At the r2SCAN's bands fitted to HSE06's (with spin-orbit coupling) level, CsAgCl4 [C2/c] shows a band gap of the bands used, in HSE06 with spin-orbit coupling of 2.13 eV.
According to r2SCAN's bands fitted to HSE06's (with spin-orbit coupling), Ba₂AgInO₄ [P4/mbm] (temperature: 600, bands: hse06, carriers: holes, doping: 19) has a band gap of the bands used, in HSE06 with spin-orbit coupling of 2.56 eV.
According to r2SCAN's bands fitted to HSE06's (with spin-orbit coupling), Ba₃(CO₃)Cl₄ [Pnma] has a band gap of the bands used, in HSE06 with spin-orbit coupling of 6.51 eV.
At the r2SCAN's bands fitted to HSE06's (with spin-orbit coupling) level, KBaSb [P6̄2m] shows a band gap of the bands used, in HSE06 with spin-orbit coupling of 1.15 eV.
At the r2SCAN's bands fitted to HSE06's (with spin-orbit coupling) level, MgZnTeSe [R3m] shows a band gap of the bands used, in HSE06 with spin-orbit coupling of 2.19 eV.
At the r2SCAN's bands fitted to HSE06's (with spin-orbit coupling) level, MgZrO3 [R3c] shows a band gap of the bands used, in HSE06 with spin-orbit coupling of 6.44 eV.
At the r2SCAN's bands fitted to HSE06's (with spin-orbit coupling) level, Bi₂SnTe₄ [R3̄m] shows a band gap of the bands used, in HSE06 with spin-orbit coupling of 0.06 eV.
At the r2SCAN's bands fitted to HSE06's (with spin-orbit coupling) level, ZnAlPSe [R3m] shows a band gap of the bands used, in HSE06 with spin-orbit coupling of 2.81 eV.
At the r2SCAN's bands fitted to HSE06's (with spin-orbit coupling) level, AgZn₂GaSe₄ [I4̄2m] shows a band gap of the bands used, in HSE06 with spin-orbit coupling of 1.76 eV.
According to r2SCAN's bands fitted to HSE06's (with spin-orbit coupling), BeZnSi2P4 [I-4] (temperature: 600, bands: hse06, carriers: holes, doping: 19) has a band gap of the bands used, in HSE06 with spin-orbit coupling of 1.95 eV.
At the r2SCAN's bands fitted to HSE06's (with spin-orbit coupling) level, Mg₂SnGeN₄ [Pc] (temperature: 300, bands: hse06, carriers: electrons, doping: 19) shows a band gap of the bands used, in HSE06 with spin-orbit coupling of 3.06 eV.
At the r2SCAN's bands fitted to HSE06's (with spin-orbit coupling) level, Zn₃TeS₂ [Fdd2] shows a band gap of the bands used, in HSE06 with spin-orbit coupling of 2.50 eV.
According to r2SCAN's bands fitted to HSE06's (with spin-orbit coupling), MgCd₂ZnSe₄ [I4̄] has a band gap of the bands used, in HSE06 with spin-orbit coupling of 2.11 eV.
At the r2SCAN's bands fitted to HSE06's (with spin-orbit coupling) level, AgGa₂AsSe₂ [I4̄m2] shows a band gap of the bands used, in HSE06 with spin-orbit coupling of 0.84 eV.
According to r2SCAN's bands fitted to HSE06's (with spin-orbit coupling), Mg₃WN₄ [Pmn2₁] has a band gap of the bands used, in HSE06 with spin-orbit coupling of 4.80 eV.
At the r2SCAN's bands fitted to HSE06's (with spin-orbit coupling) level, Cu₂MgGeTe₄ [I4̄2m] shows a band gap of the bands used, in HSE06 with spin-orbit coupling of 0.71 eV.